Computed values

Crystal	Symmetry	Case	Theory	Remark	Result	expt.
BaLaZnNbO6	P1	-	HSE06 hybrid DFT	-	elastic Debye temperature 423.6 K	-
CaSrMgMoO6	F-43m	-	MS0	-	energy of formation -2.78 eV per atom	-
CaCd7O8	P3m1	-	GW (G0W0@HSE06)	-	calculated smallest direct gap 1.669 eV	-
rhombohedral Sb2Te3	-	-	r²SCAN+D3(BJ)	-	lattice constant a 4.280 Å; lattice constant c 30.95 Å; density 6.354 g/cm³; mean distance to the nearest neighbour 3.030 Å; shortest distance from Te to its first shell of neighbours 2.997 Å; longest distance from Te to its first shell of neighbours 3.163 Å	a = 4.25, c = 30.4 Å (tellurantimony, tellurobismuthite type), density 6.29 g/cm³ (solid at its melting point)
rhombohedral Ba2LaTaO6	R-3, No. 148	-	DFT (PBEsol)	without LO-TO splitting	top optical phonon 773 cm⁻¹	-
orthorhombic Al3NPAs	Imm2, No. 44	uniaxially strained by -0.5% along [010]	r2SCAN meta-GGA	-	lattice constant a 3.676 Å; lattice constant b 3.661 Å; lattice constant c 15.19 Å; density 3.263 g/cm³; mean distance to the nearest neighbour 2.182 Å; shortest distance from N to its first shell of neighbours 2.024 Å	-
tetragonal LaZnIn2	P4/mmm, No. 123	-	TPSS	-	calculated band gap 0.00 eV	-
2H-CuGaO2	P63/mmc	-	DFT (PBEsol)	-	elastic constant C33 497.7 GPa; elastic constant C44 30.22 GPa; Poisson's ratio (Hill average) 0.336; longitudinal speed of sound in a polycrystal 6.321 km/s; transverse speed of sound in a polycrystal 3.145 km/s; elastic Debye temperature 473.3 K	-
In2Ga2S3Se	Cm	+3% biaxial strain in the (100) plane, other dimensions held	HSE06+D3(BJ)	without LO-TO splitting	top optical phonon 332 cm⁻¹	-
cubic K2HgSe	Fm-3m, No. 225	-	HSE06 hybrid DFT	-	density 4.586 g/cm³; mean distance to the nearest neighbour 3.478 Å; lattice constant a 8.032 Å; mean distance from the K site to its 8 nearest neighbours 3.478 Å	-
Y3Pt2CuAl3	P-62m	-	DFT-LDA	-	density of states within about 0.2 eV of the Fermi level 0.623 states/eV per atom	-
LaAu2In2	I4/mmm	-	DFT (PBEsol)	-	lowest optical phonon at the zone centre (negative if imaginary) 44.10 cm⁻¹; resistivity from phonons at 300 K (in the basal plane) 18.07 μΩ cm; resistivity from phonons at 300 K (along c) 33.97 μΩ cm; electron-phonon coupling constant λ 0.519; electrons' mean free path at 300 K 6.703 nm	-